Computed values

According to HSE06 with spin-orbit coupling, Pt2Bi3Sb (P21) has a HSE06 energy gap without minus with spin-orbit interaction of 0.00 eV. According to HSE06 with spin-orbit coupling, GaSn2Bi (I-42d) has a HSE06 energy gap without minus with spin-orbit interaction of 0.00 eV.